crystal, space group, system, theory, energy relative to the unstrained cell [meV/atom], "mean in-plane stress, positive in tension [GPa]"
BiSbAlS4Br, "Cm, monoclinic", -2.4% biaxial strain in the (001) plane, r²SCAN+D3(BJ), 8.161, -2.341